Computed values

Within ωB97X-D3(BJ), gaseous BCl3(AsH3) (name: (arsine)trichloroboron) is found to have a B–Cl distance (center to ligand) of 1.818 angstrom, a d(B–As) of 2.114 angstrom, a θ(As–B–Cl) of 104 deg and a bond angle ∠(Cl–B–Cl) of 114 deg.
the addition reaction WOCl<sub>4</sub> + BCl<sub>3</sub> → W(BCl<sub>2</sub>O)Cl<sub>5</sub> in the gas phase was studied in ωB97X-D3(BJ), where its product B-Cl distance for the bond that was broken equals 5.40 angstrom, its residual B···Cl Mayer bond order in the product after cleavage of that bond equals 0.00, its length of the newly formed W–Cl bond in the product equals 2.27 angstrom, its BO_Mayer(W–Cl) of the new bond in the product equals 1.23, its length of the newly formed B–O bond in the product equals 1.36 angstrom and its BO_Mayer(B–O) of the new bond in the product equals 1.16.